Nb2PtAl3 in P63/mmc; HSE06 hybrid DFT; DOS near EF (about ±0.4 eV) 0.306 states/eV per atom
Zr4Ti4CuAg3 in Cm; DFT (PBEsol); DOS near EF (about ±0.4 eV) 0.855 states/eV per atom; mixing energy relative to ZrTiAg and ZrTiCu in the I4mm structure 13.32 meV/atom
VAu3 in Pmmn, Nb substituting for V, 1 in 8; DFT (PBEsol); DOS near EF (about ±0.4 eV) 0.830 states/eV per atom; spin polarisation of the electronic states near the Fermi level 9.73 %; total spin magnetic moment of the cell 1.984 μB; largest local spin magnetic moment μ_spin 2.106 μB
MoS8Ta2Zr in Pmm2; rVV10; DOS near EF (about ±0.4 eV) 0.484 states/eV per atom; spin polarisation of the electronic states near the Fermi level 11.22 %; largest local spin magnetic moment μ_spin 0.302 μB
In3GaP2Sb2 in R3m, neutral Ga-on-In antisite (next to 4 P), 32-atom cell; mTASK; DOS near EF (about ±0.4 eV) 0.022 states/eV per atom
Al3Cu2La3 in P2_1/m, Zn-for-Al substitution (ZnAl) (9-fold site), 1/12 substitution; r2SCAN meta-GGA; DOS near EF (about ±0.4 eV) 0.704 states/eV per atom
CoNi3Pd3 in Imm2; HISS (remark: doubtful: the cells may be in different spin or electronic states, so their differences needn't come from the stated change); DOS near EF (about ±0.4 eV) 0.268 states/eV per atom; spin polarisation of the electronic states near the Fermi level -25.34 %
Ba3Sr4 in I4/mmm, La substituting for Sr (next to 6 Ba and 8 Sr), 1 in 20; r²SCAN+SOC; DOS near EF (about ±0.4 eV) 1.429 states/eV per atom
Al13Co4 in Pnnm, Ga-for-Al substitution (GaAl) (site 8 of 15), 1/78 substitution; r2SCAN meta-GGA; DOS near EF (about ±0.4 eV) 0.293 states/eV per atom
Cu2GeS3 in Imm2, Sb-for-S substitution (SbS) (next to 3 Cu and 1 Ge), 1/15 substitution; DFT (PBEsol); DOS near EF (about ±0.4 eV) 0.229 states/eV per atom
AlCaPt in Pbcm, neutral Pt-on-Ca antisite defect (PtCa), 24-atom simulation cell; DFT-LDA; DOS near EF (about ±0.4 eV) 0.443 states/eV per atom
BFe6Ge2 in P-62m; r2SCAN meta-GGA; DOS near EF (about ±0.4 eV) 0.448 states/eV per atom; spin polarisation of the electronic states near the Fermi level -58.67 %; largest local spin magnetic moment μ_spin 2.490 μB
Ba2Ir3O9 in I23, Rb-for-Ba substitution (RbBa), 1/4 substitution; DFT (PBEsol); DOS near EF (about ±0.4 eV) 0.549 states/eV per atom
NbW3 in Immm; DFT (PBEsol) (remark: doubtful: the average over energy may be far from the value at the Fermi level itself, and can even change the other way); DOS near EF (about ±0.4 eV) 0.420 states/eV per atom
AuHfIn in Cmcm; HSE06 hybrid DFT; DOS near EF (about ±0.4 eV) 0.298 states/eV per atom
AlGe3Pt4Sr2 in P-4m2, Si-for-Ge substitution (SiGe) (4-fold site), 1/12 substitution; HSE06 hybrid DFT; DOS near EF (about ±0.4 eV) 0.437 states/eV per atom
BaPdZn2 in R3m, Ga-for-Zn substitution (GaZn) (site 2 of 2), 1/16 substitution; AM05; DOS near EF (about ±0.4 eV) 0.554 states/eV per atom
Ba2GaGePt6 in R-3m, neutral Ga-on-Pt antisite defect (GaPt), 30-atom simulation cell; HISS; DOS near EF (about ±0.4 eV) 0.312 states/eV per atom
SSbTi2 in R3m, neutral interstitial O atom (O_i), 52-atom simulation cell; HSE12; DOS near EF (about ±0.4 eV) 0.462 states/eV per atom
As2Pd8Sn in P-1, Au-for-Pd substitution (AuPd) (13-fold site), 1/24 substitution; DFT (PBEsol); DOS near EF (about ±0.4 eV) 0.380 states/eV per atom
MoTa3W4 in P4/mmm, Bi-for-Ta substitution (BiTa) (site 2 of 2), 1/12 substitution; r²SCAN+SOC; DOS near EF (about ±0.4 eV) 0.542 states/eV per atom
HfPt9Zn2 in P4/mmm, neutral Hf-on-Zn antisite, 24-atom cell; r2SCAN meta-GGA; DOS near EF (about ±0.4 eV) 0.574 states/eV per atom
Fe5GaP in P4/mmm, Mn-for-Fe substitution (MnFe) (12-fold site), 1/20 substitution; r2SCAN meta-GGA; DOS near EF (about ±0.4 eV) 0.553 states/eV per atom; spin polarisation of the electronic states near the Fermi level -18.94 %; total spin magnetic moment of the cell 46.27 μB; largest local spin magnetic moment μ_spin 3.057 μB
Al2CuHf2Ni3 in P3m1; HSE06 hybrid DFT; DOS near EF (about ±0.4 eV) 0.347 states/eV per atom
Ag4CuIn3 in P3m1, neutral Cu vacancy (VCu), 32-atom simulation cell; HISS (remark: doubtful); DOS near EF (about ±0.4 eV) 0.242 states/eV per atom
AgLaMgSi2 in I-4m2, neutral Ag-on-La antisite defect (AgLa), 25-atom simulation cell; DFT (PBEsol); DOS near EF (about ±0.4 eV) 0.335 states/eV per atom
CMo2 in P-31m, Au-for-Mo substitution (AuMo), 16.7% Au substitution; LDA+SOC; DOS near EF (about ±0.4 eV) 0.541 states/eV per atom
CuNbPd6 in P4/mmm, Fe-for-Cu substitution (FeCu), 1/4 substitution; r2SCAN meta-GGA; DOS near EF (about ±0.4 eV) 0.636 states/eV per atom; spin polarisation of the electronic states near the Fermi level -5.14 %; total spin magnetic moment of the cell 4.518 μB; largest local spin magnetic moment μ_spin 3.663 μB
Ba2Cu2OS3 in Fmmm; r2SCAN meta-GGA; DOS near EF (about ±0.4 eV) 0.317 states/eV per atom; Voigt–Reuss–Hill shear modulus 27.06 GPa; E_Hill 70.87 GPa; ν_VRH 0.310; isotropic aggregate VP 4.520 km/s; transverse elastic wave velocity in the polycrystal 2.373 km/s
AlAu2Y3 in P4/mmm, neutral interstitial B atom (B_i), 24-atom simulation cell; TM; DOS near EF (about ±0.4 eV) 0.592 states/eV per atom
D03 Fe3Si, Cu-for-Si substitution (CuSi), 25% Cu substitution; DFT-LDA; DOS near EF (about ±0.4 eV) 1.131 states/eV per atom; spin polarisation of the electronic states near the Fermi level 11.91 %; total spin magnetic moment of the cell 19.06 μB; largest local spin magnetic moment μ_spin 2.357 μB
NaO6SrTa2 in Cmmm; mBEEF; DOS near EF (about ±0.4 eV) 0.175 states/eV per atom